[HSE06 on r2SCAN geometries] a-InGaO (In:Ga = 1:5), O atom (bonded to 1 In and 2 Ga; 2.85 Å from the defect) at an O vacancy holding one H (charge -1; as H on metal; the missing O was bonded to 1 In and 2 Ga; nearest metals Ga at 1.4 Å, Ga at 1.6 Å, In at 2.4 Å, Ga at 2.9 Å and Ga at 3.4 Å) (remark: such values missed their lab check; a learned potential made the glass; metals trap two of the electrons, and in HSE06 such forms are almost never as stable as charge +1): ¹⁷O quadrupolar coupling constant C_Q = 6.07 MHz
[r2SCAN meta-GGA] a-GaZnO (Ga:Zn = 5:1), O atom (bonded to 3 Ga; 3.85 Å from the defect) at interstitial H (charge -1; as a hydroxyl; nearest metals Ga at 2.3 Å, Ga at 2.6 Å, Ga at 2.7 Å, Zn at 3.0 Å and Ga at 3.2 Å) (remark: such values missed their lab check; a learned potential made the glass; metals trap two of the electrons; includes a lasting rearrangement of the glass): ¹⁷O quadrupolar coupling constant C_Q = 5.29 MHz, η (EFG) = 0.58
[LAK on r2SCAN geometries] amorphous phase of In-Ga-Zn-O with 3:2:1 cation stoichiometry, O atom (bonded to 2 In and 2 Ga; to 1 In and 2 Ga without the defect; 2.56 Å from the defect) at an O vacancy holding one H (charge -1; as H on metal; the missing O was bonded to 1 In, 1 Ga and 1 Zn; nearest metals In at 1.9 Å, Ga at 2.0 Å, Zn at 2.4 Å, In at 2.5 Å and Ga at 3.0 Å) (remark: such values missed their lab check; a learned potential made the glass; it may ionize in a larger cell; metals trap two of the electrons, and in HSE06 such forms are almost never as stable as charge +1; includes a lasting rearrangement of the glass): ¹⁷O quadrupolar coupling constant C_Q = 1.52 MHz
[r2SCAN meta-GGA] a-InGaO (In:Ga = 1:2), O atom (bonded to 2 In and 1 Ga; 2.13 Å from the defect) at an O vacancy with two H 3.5 and 4.1 Å away (charge 0; as two H on metals; the missing O was bonded to 1 In and 2 Ga; the metals nearest to the vacant site are Ga at 2.0 Å, In at 2.0 Å, Ga at 2.3 Å, In at 3.0 Å and In at 3.5 Å) (remark: such values missed their lab check; a learned potential made the glass): ¹⁷O quadrupolar coupling constant C_Q = 6.02 MHz, η (EFG) = 0.02
[LAK on r2SCAN geometries] amorphous In-Zn oxide (In:Zn = 1:2), O atom (bonded to 3 In and 1 Zn; 3.94 Å from the defect) at an O vacancy holding one H (charge +1; as H on metal; the missing O was bonded to 4 Zn; nearest metals Zn at 1.9 Å, Zn at 1.9 Å, Zn at 2.0 Å, Zn at 2.5 Å and Zn at 3.5 Å) (remark: such values missed their lab check; a learned potential made the glass): ¹⁷O quadrupolar coupling constant C_Q = -1.79 MHz